Computed values

| Crystal | Symmetry | Functional | Result |
|---|---|---|---|
| AlMn2N4P | I-4, No. 82 | r2SCAN | volumetric mass density 4.34 g/cm^3; decomposition energy (negative if stable) -29 meV atom⁻¹; cohesive energy of the solid 5.02 eV/atom |
| BrCl5O3Pd6 | I-4m2, No. 119 | r2SCAN | volumetric mass density 5.18 g/cm^3; decomposition energy (negative if stable) 30 meV atom⁻¹; cohesive energy of the solid 3.31 eV/atom |
| As6CaMg2Si4 | P312, No. 149 | PBEsol | volumetric mass density 3.78 g/cm^3; decomposition energy (negative if stable) 109 meV atom⁻¹ |
| half-Heusler BiPtSc | - | r2SCAN | volumetric mass density 10.92 g/cm^3; decomposition energy (negative if stable) -166 meV atom⁻¹; cohesive energy of the solid 5.05 eV/atom; electronic DOS g(EF) 0.01 per eV per atom |
| Bi3La4 | I4/mmm, No. 139 | r2SCAN+rVV10 | volumetric mass density 7.89 g/cm^3; decomposition energy (negative if stable) 11 meV atom⁻¹; cohesive energy of the solid 4.62 eV/atom; electronic DOS g(EF) 0.49 per eV per atom |
| GeB4O8 | C2 | r2SCAN | volumetric mass density 3.37 g/cm^3; decomposition energy (negative if stable) 58 meV atom⁻¹; cohesive energy of the solid 6.27 eV/atom |
| Ir2Sn2Zn | Pmmn, No. 59 | PBEsol | volumetric mass density 12.68 g/cm^3; electronic DOS g(EF) 0.449 per eV per atom |
| CrMoO6Rh | P42nm, No. 102 | r2SCAN+U | volumetric mass density 6.08 g/cm^3; decomposition energy (negative if stable) 23 meV atom⁻¹ |
| AlMg2NaSe4 | Pmn21, No. 31 | r2SCAN | volumetric mass density 3.25 g/cm^3; decomposition energy (negative if stable) 9 meV atom⁻¹; cohesive energy of the solid 3.62 eV/atom |
| Ag2Te17 | C2 | r2SCAN+rVV10 | volumetric mass density 6.36 g/cm^3; decomposition energy (negative if stable) 11 meV atom⁻¹; cohesive energy of the solid 2.58 eV/atom |
| CuZnO2 | P-4m2 | r2SCAN+U | volumetric mass density 6.15 g/cm^3; decomposition energy (negative if stable) 130 meV atom⁻¹ |
| BiO4Sc | P-421m, No. 113 | r2SCAN+rVV10 | volumetric mass density 6.86 g/cm^3; decomposition energy (negative if stable) 39 meV atom⁻¹; cohesive energy of the solid 5.21 eV/atom |